{"compound": "α-cristobalite SiO2(101) with a single-silanol density of 4.9 nm⁻²", "system": "reaction O-H* + TiF4 → O-TiF3* + HF (first ligand exchange), 1.63 nm² surface cell", "method": "rev-vdW-DF2//r2SCAN+rVV10", "remark": "not checked against measurements", "adsorption energy before reaction (negative if bound) [eV]": -0.78, "reaction energy (from the separated reactants to the separated products) [eV]": 0.06, "reaction energy (from the separated reactants to the separated products, at the best site found) [eV]": -0.03, "reaction energy (from the separated reactants to the adsorbed products, before desorption) [eV]": -0.59, "desorption energy of the gaseous product [eV]": 0.64}